| formula | symmetry | case | theory | remark | result |
|---|---|---|---|---|---|
| bulk ZnO crystal | P63mc | etch reaction ZnO(s) + 2 HCl(g) + 2 pyridine(g) → ZnCl2(py)2(g) + H2O(g) (py = pyridine) | RPBE//r2SCAN+rVV10 | only r2SCAN+rVV10 has a lab check's verdict | overall reaction energy per atom removed -2.04 eV |
| Si | Fd-3m | interstitial O at the extrinsic stacking fault on (111), charge 0 | r2SCAN (VASP) | not checked against measurements | segregation energy (on the lowest site in or beside the fault, negative if bound) -0.030 eV |
| 58° (5 7̄ 2 11)/(5 3̄ 2̄ 1̄) asymmetric GB in hcp Ru | - | - | r2SCAN + Landauer transport | this method missed its lab check | specific resistance 0.828 fΩ m²; mean electron reflection probability (incident from the (5 -7 2 11) grain) 60.0 %; mean electron reflection probability (incident from the (5 -3 -2 -1) grain) 54.1 %; Landauer conductance per area 0.6893 ×10¹⁵ S/m² |
| low-density amorphous structure of InGaZnO₄ at 5.24 grams per cubic centimetre | - | O atom (bonded to 2 In and 1 Ga; 2.99 Å from the defect) at an O vacancy holding one H (charge -1; as H on metal; the missing O was bonded to 2 In and 1 Ga; nearest metals Ga at 1.8 Å, In at 2.2 Å, In at 2.5 Å, Ga at 3.2 Å and In at 3.5 Å) | LAK on r2SCAN geometries | such values missed their lab check; a learned potential made the glass; metals trap two of the electrons, and in HSE06 such forms are almost never as stable as charge +1; includes a lasting rearrangement of the glass | quadrupole coupling C_Q of ¹⁷O 4.80 MHz |
| Mo((CH3)3CN)2(N(CH3)2)2 adsorbed on Mo/N-terminated β-Mo2N(001) | - | - | rev-vdW-DF2 | this method missed its lab check | adsorption energy (negative if bound) -5.46 eV; formation energy (against Mo(s), CH4(g), NH3(g) and H2(g)) 5.06 eV |
| normal Si–Si bond in the vicinity of the Si₀.₇₅Ge₀.₂₅(001)/SiO₂ interface (Si₀.₇₅Ge₀.₂₅ at the in-plane lattice constant of Si) | - | 1.6 Å into the Si0.75Ge0.25 from interface 1, total charge 0, reaction: Si-Si + HF → Si-F + H-Si | r²SCAN | one path at one site in one model; not checked against measurements | forward barrier 1.95 eV |
| dried amorphous SiO₂ substrate with exposed, strained silicon sites and 1.4 × 10¹⁴ free OH groups per cm² | - | N atom (in H6NSi2; bonded to 2 Si, and to Si of the surface) of reacted trisilylamine (split into H6NSi2 (on Si) and SiH3 (on O)), adsorbed at a surface density of 0.69 × 10¹⁴ per cm² | PBEsol ΔSCF on r2SCAN+rVV10 geometries | its lab check passed, but had no case like this; one small patch, and a learned potential made the glass; the surface is metastable, as it has a lower form; other products may be lower | core-level N 1s binding energy (from the vacuum level of the adsorbate-free surface, calibrated to one measured line) 403.69 eV |
| the 180° domain wall on (10-10) in wurtzite Al0.741Mg0.130Ti0.130N | - | the zigzag inversion boundary IDB*, one random arrangement of 216 sites | r2SCAN+rVV10 | - | mean bond length of Al (inside a domain) 1.897 Å; mean bond length of Mg (inside a domain) 2.045 Å; mean bond length of Ti (inside a domain) 1.928 Å; mean bond length of Al (at the wall) 1.892 Å; mean bond length of Mg (at the wall) 2.047 Å; mean bond length of Ti (at the wall) 1.926 Å |
| removal of one hydrogen atom from an isolated SiH₂FI molecule to leave SiHFI | - | - | CCSD(T)//ωB97X-D3(BJ) | not checked against measurements | bond dissociation energy at 0 K 3.90 eV |
| CH₃CHO adsorbed on the Al/Co termination of CoAl(110) | - | - | rev-vdW-DF2 | - | C-O bond length within the adsorbate 1.38 Å |
| gaseous Co(tBu-amd)2 | - | from the crystal with space group Aea2, 2 formula units per primitive cell | rev-vdW-DF2 | - | dipole moment 1.08 D; lowest harmonic wavenumber 9 cm-1; mean Co-N bond length 1.988 Å |
| w-AlN | - | vacancy–H defect pair (Va_{Al}–Hᵢ), charge +1, spin 3/2, about Cs symmetry, nucleus: Al with 4 N at 1.87 to 1.88 Å, 1.88 Å from the atom with the most spin, mean of 2 alike, the lower in isotropic coupling's size of 2 such | PBEsol on HSE06 geometries | a state with opposed spins is lower; the ground state is unsure | net spin on the atom (in its Voronoi cell) 0.002 electrons |
| dissociation of adsorbed Ti(NH)F₄ into adsorbed Ti(NH)F₃ and F on the N/Ti-terminated TiN(100) surface | - | - | r2SCAN+rVV10//rev-vdW-DF2 | the same calculation in rev-vdW-DF2 missed its lab check | activation barrier from the adsorbed reactant 1.33 eV |
| silicon nitride Si-N scission by HF₂⁻ with NH₄⁺ (aqueous, cluster model Si(NHSiH₃)₂(OH)-NHSiH₃) | - | associative route in 1 M pre-associated etchant with 3 extra explicit solvent waters | ωB97M-V/C-PCM//B3LYP-D4 | this method missed its lab check; the change with temperature is unreliable; ωB97M-V's Si-N barriers are far below those from measured etch rates | log10 of the Eyring rate per bond in s⁻¹ (80 °C, 1 mol/L of preassociated etchant) 1.5 |
| SiMe3(OMe) adsorbed on bare anatase TiO2(101) | - | molecular adsorption, coverage 0.86 nm⁻² | r2SCAN+rVV10 | - | net Bader charge on the adsorbate 0.07 e; vacuum level shift on adsorption -0.95 eV |
| the reaction SiHN(CH3)2* → N(CH3)2* + SiH* on Mo(321) | - | - | rev-vdW-DF2 | further bonds break past the saddle | N-Si distance in the transition state (breaking bond) 2.44 Å; magnitude of the transition state's imaginary frequency (rigid slab) 210 cm-1; net Bader charge on the adsorbate in the transition state -0.74 e; zero-point correction to the forward barrier -0.04 eV |